| formula | space group | functional | B0 [GPa] | experimental value |
|---|---|---|---|---|
| trigonal B₆P₅N | P31m | PET-MAD-S 1.6 (machine-learned potential) | 185 | - |
| monoclinic Hf₂TaW₂C₅ | C2/m | PET-OMat-S (machine-learned potential) | 282 | - |
| trigonal ZnSiN₂ (zinc silicon nitride) | P3m1 | PET-MAD-S 1.6+D3(BJ) (machine-learned potential) | 191 | - |
| cubic Al₄As₃P | P4̄3m | PET-MAD-S 1.6+D3(BJ) (machine-learned potential) | 72 | - |
| zinc blende gallium arsenide | F4̄3m | PBE+D3 | 67 | bulk modulus 74.7 GPa |
| monoclinic Sn₂Ge₂CSi₇ | Cm | SevenNet-l3i5 (machine-learned potential) | 69 | - |
| cubic Ti₃NbLi₄ | Im3̄m | PBEsol | 67 | - |
| monoclinic Mg₆CoNi₂ | P2 | MACE-MPA-0 (machine-learned potential) | 61 | - |
| Ca2SnP2Cl2 | Pm | PET-OMat-S (machine-learned potential) | 32 | - |
| GaAlAsSb | P3m1 | MACE-MPA-0 (machine-learned potential) | 56 | - |
| monoclinic YTaO₄ (yttrium tantalate) | P2₁ | MACE-MPA-0 (machine-learned potential) | 157 | - |
| ferroelectric lithium niobate | - | AM05 | 105 | bulk modulus 112 GPa |
| Ga5AlP3N3 | Cm | SevenNet-l3i5 (machine-learned potential) | 84 | - |
| orthorhombic SnGeSi₂O₈ | Pmmm | PBEsol | 244 | - |
| monoclinic Sc₄AlInN₆ | Pm | PET-OMat-S (machine-learned potential) | 193 | - |
| cubic SrPbTi₂O₆ | Fm3̄m | MACE-MPA-0 (machine-learned potential) | 174 | - |